Task: estimate the DFT (r2SCAN) result for Si_Ge⁰ in Zn₂GeSiN₄ (Pm) (32-atom supercell, elemental reference states).
Answer: defect formation energy -2.32 eV